First-principles data

1. Ir2NiSn [P4/mmm]: PBEsol+SOC density of states within about 0.2 eV of the Fermi level 0.876 states/eV per atom
2. AgNi [P4/mmm]: PBEsol density of states within about 0.2 eV of the Fermi level 1.413 states/eV per atom, mean Fermi velocity 2.504 10⁵ m/s, spin polarisation near the Fermi level -57.90 %, shear modulus (Hill average) 53.60 GPa, Young's modulus (Hill average) 144.6 GPa, elastic constant C11 240.5 GPa
3. VRuNiSi3 [Pmm2]: rev-vdW-DF2 density of states within about 0.2 eV of the Fermi level 0.454 states/eV per atom
4. hexagonal HfCuSn [P63/mmc, #194]: LDA density of states within about 0.2 eV of the Fermi level 0.340 states/eV per atom
5. trigonal WTi2O6 [P-31m, #162]: PBEsol density of states within about 0.2 eV of the Fermi level 0.524 states/eV per atom, spin polarisation near the Fermi level 44.42 %, largest spin moment on one atom 0.668 μB
6. orthorhombic CrMn2AlB4 [Pmmm, #47]: r2SCAN density of states within about 0.2 eV of the Fermi level 0.478 states/eV per atom, shear modulus (Hill average) 195.8 GPa, Young's modulus (Hill average) 473.0 GPa, Poisson's ratio (Hill average) 0.208, longitudinal speed of sound in a polycrystal 9.558 km/s, transverse speed of sound in a polycrystal 5.803 km/s
7. orthorhombic Cu2Se3 [Cmcm, #63], +0.8% biaxial strain in the (010) plane: r2SCAN+rVV10 density of states within about 0.2 eV of the Fermi level 0.481 states/eV per atom, energy relative to the unstrained cell 0.514 meV/atom, mean in-plane stress, positive in tension 0.581 GPa
8. CsLaGe2O6 [P4/mmm]: r2SCAN density of states within about 0.2 eV of the Fermi level 0.089 states/eV per atom
9. Lu3PbC [Pm-3m]: WC density of states within about 0.2 eV of the Fermi level 0.441 states/eV per atom
10. Ti2TaV3C4 [P-3m1], at 12 GPa: PBEsol density of states within about 0.2 eV of the Fermi level 0.542 states/eV per atom, spin polarisation near the Fermi level 4.32 %, largest spin moment on one atom 0.413 μB
11. C40 tantalum disilicide [P6422, #181], +1.5% biaxial strain in the (0001) plane: LDA density of states within about 0.2 eV of the Fermi level 0.345 states/eV per atom
12. tetragonal Ni4Cu3 [I4/mmm, #139], on the lattice of Zn4Cu3: HSE12s (remark: doubtful: it relaxed to a cell whose proportions differ from the given one's by over 8%) density of states within about 0.2 eV of the Fermi level 0.274 states/eV per atom, spin polarisation near the Fermi level -11.00 %, largest spin moment on one atom 1.018 μB